r2SCAN+rVV10 run on initially bare monoclinic ZrO2(-111), after adsorbing 5.3 HCl per nm², 1.33 nm² cell (remark: a rebuilt layer, which a real surface needn't reach; from a provisional projection) finished: pre-modification mean ICOHP of the back bonds to Zr that survive, at surface O that becomes bonded to 1 added H = -4.59 eV, ICOHP_avg,after of retained O–Zr back bonds for surface O coordinated by 1 added H = -3.27 eV